Simulation summary

tetragonal CsF₄ in I4̄2d, tetragonal; r2SCAN; energy of formation -1.24 eV per atom
Zr2Pb15S3 in P-6m2; r2SCAN; energy of formation -0.44 eV per atom
hexagonal CaNb₃O₆ in P6̄2m, hexagonal; r2SCAN; energy of formation -2.87 eV per atom
rhombohedral FeCr(BO₃)₂ in R32, rhombohedral; r2SCAN+rVV10; energy of formation -2.37 eV per atom
monoclinic Li₃Ni₅O₁₀ in C2/m, monoclinic; r2SCAN+U; energy of formation -1.23 eV per atom
AsCl5 in Pmmn; r2SCAN; energy of formation -0.58 eV per atom
tetragonal KFe₂F₆ in P4/nmm, tetragonal; r2SCAN+U; energy of formation -2.73 eV per atom
monoclinic Li₂Mn₂O₅ in C2/m, monoclinic; r2SCAN+U; energy of formation -2.02 eV per atom
hexagonal SrHgZn in P6₃/mmc, hexagonal; r2SCAN; energy of formation -0.42 eV per atom
Li4YF7 in F-43m; PBE; energy of formation -3.34 eV per atom
orthorhombic Li₁₀Ti₃Si₂O₁₅ in Cmc2₁, orthorhombic; r2SCAN; energy of formation -2.77 eV per atom
monoclinic Li₂SnSe₃ in Cc, monoclinic; optB86b-vdW; energy of formation -0.83 eV per atom
rhombohedral Y₃Rh₂ in R3̄, rhombohedral; r2SCAN; energy of formation -0.76 eV per atom
SrNiTeO6 in R3; r2SCAN+U; energy of formation -1.61 eV per atom
monoclinic ZrTe₃ in P2₁/m, monoclinic; r2SCAN+D4; energy of formation -0.83 eV per atom
NiAs-type TiSb; PBE; energy of formation -0.47 eV per atom [measured: formation enthalpy -140.6 kJ/mol (combustion calorimetry)]
KAgTe in P63/mmc; r2SCAN+rVV10; energy of formation -0.74 eV per atom
Ni9Fe4O15 in P3; r2SCAN+U; energy of formation -1.34 eV per atom
orthorhombic Ag₂CuF₄ in Cmce, orthorhombic; r2SCAN; energy of formation -1.43 eV per atom
Bi2MoO6 in Pca21; r2SCAN+rVV10; energy of formation -1.80 eV per atom
rhombohedral CsBaLa₃Sb₂TeSeS in R3m, rhombohedral; HSE06; energy of formation -1.76 eV per atom
cubic NiInCl₃ in Pm3̄m, cubic; r2SCAN+U+rVV10; energy of formation -0.95 eV per atom
tetragonal Ba₂RuH₄ in P4₂/mnm, tetragonal; r2SCANh; energy of formation -0.56 eV per atom
rhombohedral LaLuO₂F₂ in R3̄m, rhombohedral; PBE; energy of formation -3.73 eV per atom